Calculated properties

Within DFT (PBEsol), H6 Mg1 Sn1 [P312, #149] (remark: doubtful) is found to have an average electronic part of the relative permittivity of 5.847 and a directionally averaged long-wavelength refractive index of 2.418. Within DFT (PBEsol), Cs2K2HfSe4 [C222] is found to have an average electronic part of the relative permittivity of 2.982 and a directionally averaged long-wavelength refractive index of 1.727. SnO2 [P21/c] was studied in r2SCAN meta-GGA (remark: doubtful), where its average electronic part of the relative permittivity equals 4.210 and its directionally averaged long-wavelength refractive index equals 2.052. Experimentally, SnO2 (P42/mnm) has a refractive index of 2.09 (at 589 nm). Experimentally, SnO2 (rutile, P42/mnm) has an electronic permittivity of 3.92 (low temperature). Cd1 Cl6 In2 Sr1 [R3, #146] was studied in HLE16, where its average electronic part of the relative permittivity equals 2.900, its directionally averaged long-wavelength refractive index equals 1.703 and its birefringence (n_e − n_o) equals -0.023. Within EV93, Ba2 Na2 O2 S4 U1 [P-1, #2] (ε_biax = +4.5% in the (001) plane, all other strains zero) is found to have an average electronic part of the relative permittivity of 4.459 and a directionally averaged long-wavelength refractive index of 2.111. Within DFT (PBEsol), Mn4 Si7 [P-4c2, #116] (+1.6% strain applied along the [001] axis) (remark: doubtful) is found to have an average electronic part of the relative permittivity of 26.85 and a directionally averaged long-wavelength refractive index of 5.182. Cd1 Se4 Zn1 [P21/c, #14] was studied in DFT (PBEsol) (remark: doubtful), where its average electronic part of the relative permittivity equals 13.29 and its directionally averaged long-wavelength refractive index equals 3.646. RbAuSe [Cmcm] was studied in DFT (PBEsol), where its average electronic part of the relative permittivity equals 4.872 and its directionally averaged long-wavelength refractive index equals 2.207. Within DFT (PBEsol), Ba2 O6 Sb1 Tl1 [R-3, #148] (remark: doubtful) is found to have an average electronic part of the relative permittivity of 6.135 and a directionally averaged long-wavelength refractive index of 2.477. Within DFT (PBEsol), ZrS2 [Pca21] (remark: doubtful) is found to have an average electronic part of the relative permittivity of 13.46 and a directionally averaged long-wavelength refractive index of 3.669. In the lab, ZrS2 (CdI2 type, P-3m1) shows an electronic permittivity of 9.23 (in the basal plane, 298 K, infrared reflectance). In the lab, ZrS2 (P-3m1) shows a refractive index of 3.14 (in the basal plane). Within DFT (PBEsol), Ba1 Bi1 K1 [F-43m, #216] (remark: doubtful) is found to have an average electronic part of the relative permittivity of 6.865 and a directionally averaged long-wavelength refractive index of 2.620. Within DFT-LDA, 4H-GeC (under uniaxial strain of -4.5% in the [0001] direction, other dimensions fixed) is found to have an average electronic part of the relative permittivity of 7.771, a directionally averaged long-wavelength refractive index of 2.788 and a birefringence (n_e − n_o) of -0.059. Na2H4AlO4Cl [P4/nmm] was studied in EV93, where its average electronic part of the relative permittivity equals 2.270, its directionally averaged long-wavelength refractive index equals 1.507 and its birefringence (n_e − n_o) equals -0.010. alpha-Li3N ((0001) in-plane biaxial strain of +1.2%) was studied in DFT-LDA, where its average electronic part of the relative permittivity equals 5.758 and its directionally averaged long-wavelength refractive index equals 2.400. In experiments on unstrained Li3N (P6/mmm), the refractive index is 2.12 (at 589 nm, only one index listed). Within DFT (PBEsol), Ba10 N4 S3 Se1 [P1, #1] (remark: doubtful) is found to have an average electronic part of the relative permittivity of 6.660 and a directionally averaged long-wavelength refractive index of 2.581. Within N12, SnW2O8 [P-3m1] is found to have an average electronic part of the relative permittivity of 3.109, a directionally averaged long-wavelength refractive index of 1.763 and a birefringence (n_e − n_o) of -0.052.